RuSi (Pm-3m), dissolved Sc, rich limits set by the pure elements or spontaneous vacancies, ignoring other compounds / optB86b-vdW on r2SCAN geometries (remark: the same calculation in r2SCAN missed its lab check; may not be converged with the cell's size; this route is in doubt) / equilibrium activation energy of diffusion by Ru vacancies, from its most stable site (Ru-rich) 7.09 eV / equilibrium activation energy of diffusion by Ru vacancies, from its most stable site (Si-rich) 5.28 eV
Ru2Al3 (I4/mmm), dissolved Zn, rich limits set by the pure elements or spontaneous vacancies, ignoring other compounds / optB86b-vdW on r2SCAN geometries (remark: the same calculation in r2SCAN missed its lab check; this route is in doubt) / equilibrium activation energy of diffusion by Ru vacancies, from its most stable site (Ru-rich) 6.69 eV / equilibrium activation energy of diffusion by Al vacancies, from its most stable site (Ru-rich) 2.66 eV / equilibrium activation energy of diffusion by Ru vacancies, from its most stable site (Al-rich) 3.50 eV / equilibrium activation energy of diffusion by Al vacancies, from its most stable site (Al-rich) 5.05 eV